DFT results

formula & symmetry & system & theory & result \\
\hline
orthorhombic La5Al12 & Pmmm, #47 & - & DFT-r2SCAN & net magnetic moment μ 0.00 μ_B/atom \\
monoclinic Cs2K2PtC2I2 & C2/m, #12 & - & r2SCAN+rVV10 & shear modulus μ 10 GPa; elastic modulus (E) 27 GPa \\
Ba4CuN3 & P2/c & - & DFT-r2SCAN & formation energy per atom -0.43 eV per atom \\
Cs2CuNbS4 & Imm2 & (130) surface & DFT-r2SCAN & surface energy γ 0.22 J/m^2 \\
monoclinic YAu4P2F & P2_1/m, #11 & - & r2SCAN+rVV10 & net magnetic moment μ 0.00 μ_B/atom \\
trigonal Sc2Zr4O8Se2S & P3m1, #156 & - & diffusion Monte Carlo on cohesion (with LDA's fixed nodes) & E_coh (DMC) 6.90 eV per atom \\
monoclinic Ni4V4SbTe7 & Pm, #6 & - & r2SCAN+rVV10 & formation energy per atom -0.37 eV per atom \\
tetragonal MnPt2 & I4_1/amd, #141 & - & DFT-r2SCAN & energy lowering from the most stable collinear to a spiral spin structure 0.0 meV per magnetic atom; deviation from collinearity of the nearest mutually rotated spins in the spin spiral 0.00 deg; magnitude of the spin-spiral wave vector q 0 ° per nm \\